DFT results

ScAlO3 (R3c) by HSEsol → heat of formation -3.5 eV atom⁻¹
monoclinic Ti<sub>10</sub>O<sub>19</sub> (titanium oxide) (C2/m), (110)-oriented surface by r²SCAN → specific surface energy 0.7 J/m^2
Ag2TeF6 (P42/mnm), (001) surface by r2SCAN+rVV10 (remark: a learned potential puts a cut that couldn't be used 0.06 J/m² lower; the crystal distorts in a learned potential) → electron affinity E<sub>ea</sub> calculated with a semilocal XC functional 3.32 eV, depth of the valence band maximum below the vacuum level in semilocal DFT 6.15 eV
orthorhombic Ir<sub>2</sub>SnSb (iridium tin antimonide) (Pmmn) by r²SCAN → bulk modulus B<sub>0</sub> 169 GPa